Computed values

formula  system  method  cadmium 5s content of the orbital containing the added electron in the relaxed negative ion [%]  chlorine 3p content of the orbital containing the added electron in the relaxed negative ion [%]  added-electron orbital character not attributable to occupied free-atom shells (geometry-optimized anion) [%]  rms radius of the anion orbital holding the extra electron after geometry relaxation [Å]
gaseous CdCl2  name: cadmium dichloride  ωB97M-V//ωB97X-D3(BJ)  58  23  16  2.2